Calculated properties

ZrRuFeAl [F-43m] was studied in MACE-MPA-0 (machine-learned potential) (remark: without LO-TO splitting), where its highest phonon wavenumber at q = 0 (without LO–TO splitting) equals 283 cm-1.